Simulation summary

orthorhombic Pd3V (space group Fmmm, no. 69), -1% biaxial strain in the (001) plane by PET-OMat-S (machine-learned potential) → strain energy per atom 2.286 meV per atom, mean in-plane stress (negative in compression) -2.551 GPa
tetragonal Pd5MnSi (space group P4/mmm, no. 123), +3.6% biaxial strain in the (001) plane by LDA → strain energy per atom 27.13 meV per atom, mean in-plane stress (negative in compression) 7.803 GPa
tetragonal Ge (space group P43212, no. 96), +1% biaxial strain in the (001) plane by MACE-MPA-0 (machine-learned potential) → strain energy per atom 1.909 meV per atom, mean in-plane stress (negative in compression) 1.376 GPa
monoclinic MoWY2Ge2C (space group Cm, no. 8), +3% uniaxial strain along [001] by r2SCAN → strain energy per atom 7.541 meV per atom, tension-positive uniaxial stress 4.549 GPa
monoclinic SiO2 (space group P21/c, no. 14), -1.5% biaxial strain in the (100) plane by PET-OMAD-S (machine-learned potential) (remark: doubtful) → strain energy per atom 0.717 meV per atom, mean in-plane stress (negative in compression) -0.546 GPa
monoclinic SnSi4Ge4C (space group Cm, no. 8), +0.75% biaxial strain in the (100) plane by r2SCAN+SOC → strain energy per atom 1.319 meV per atom, mean in-plane stress (negative in compression) 1.404 GPa
6H-Ta2SrBa3O9, +2.4% biaxial strain in the (0001) plane, other dimensions held by SevenNet-l3i5 (machine-learned potential) → strain energy per atom 12.78 meV per atom, mean in-plane stress (negative in compression) 4.757 GPa
orthorhombic Ni5Fe (space group Cmmm, no. 65), +4.5% uniaxial strain along [001], other dimensions held by EAM (force field) → strain energy per atom 14.25 meV per atom, tension-positive uniaxial stress 8.664 GPa
orthorhombic SnAg2SrS4 (space group I222, no. 23), -2.4% uniaxial strain along [010] by BLYP (remark: doubtful: it relaxed to a cell whose proportions differ from the given one's by over 8%) → strain energy per atom 0.511 meV per atom, tension-positive uniaxial stress -0.255 GPa
tetragonal Co3WSi5 (space group I-4m2, no. 119), +1.6% biaxial strain in the (001) plane, other dimensions held by GFN1-xTB (tight binding) → strain energy per atom 8.041 meV per atom, mean in-plane stress (negative in compression) 5.326 GPa
trigonal Hg3SSe2 (space group P3m1, no. 156), +1% uniaxial strain along [0001] by Stillinger-Weber (force field) → strain energy per atom 0.543 meV per atom, tension-positive uniaxial stress 0.645 GPa
tetragonal V2KS2O (space group P4/mmm, no. 123), -0.8% biaxial strain in the (001) plane by PET-OMat-S (machine-learned potential) → strain energy per atom 1.637 meV per atom, mean in-plane stress (negative in compression) -1.717 GPa